Compound; Symmetry; Method; Compression modulus [GPa]
Al3Mo8N16; P63/mmc; r2SCAN; 307
ZrAuIn; F-43m; r2SCAN; 119
Zr8O2N7; P-3m1; r2SCAN; 141
Ni5GeSb; Cmcm; r2SCAN; 61
Hf2SnN4; Fd-3m; r2SCAN; 210
Ti12O23; C2/m; PBEsol; 183
D022 NbGa3; -; r2SCAN; 137
spinel disodium tungstate; -; r2SCAN; 60
LaZnAsTe; P3m1; r2SCAN+rVV10; 56
Ti3CuSi3; Cmcm; r2SCAN; 157
NiBe16Si16As32; P1; r2SCAN; 83
ordered BeSn0.5Ge0.5P2; P2221; r2SCAN+rVV10; 86
ZnGaAlGeN4; P21; r2SCAN; 192
CdSn4Te5; I4/m; r2SCAN+rVV10; 47
OsIrSiP7; P21; r2SCAN; 165
Mo4Cr4Mn4Si23; C2; r2SCAN; 213
SrLaNiCu2; Cmcm; r2SCAN; 56
Ta2AlSi2; P4/mbm; r2SCAN; 198
Cs2Sn2W3O12; P213; r2SCAN; 10
TaNbWOs; F-43m; r2SCAN; 277
Zn9In(CN2)10; P1; r2SCAN; 72
Zr4W3Re5; R-3m; PBEsol; 253
Pd3ThS4; Pm-3n; r2SCAN; 118
Nb29N49; Cm; PBEsol; 199